DFT results

| Crystal | System | Functional | Remark | Relative enthalpy at 298 K (vs. separated reactants) [kJ/mol] |
|---|---|---|---|---|
| post-reactive complex in the gas-phase abstraction reaction of O atoms with Pt(CH3)2(CO)2 to give Pt(CH2)(CH3)(CO)2 and OH | total spin 1 | r2SCAN-D4//ωB97X-D3(BJ) | not checked against measurements | -96.5 |